According to hybrid DFT (HSE06), AgSb2S4 (space group C2/c) has a theoretical band gap Eg of 0.0 eV.
At the DFT (r2SCAN) level, CaZrO3 (space group P4/mbm) shows a theoretical band gap Eg of 3.8 eV.
At the DFT (r2SCAN) level, La2NpN4 (space group Pbam) shows a theoretical band gap Eg of 1.1 eV.
At the hybrid DFT (HSE06) level, β-GaO(OH) shows a theoretical band gap Eg of 5.2 eV. When GaO(OH) (α, Pnma) is measured, the optical gap is 5.27 eV (direct allowed transition, sol-gel dip-coated film on quartz, UV-VIS absorption).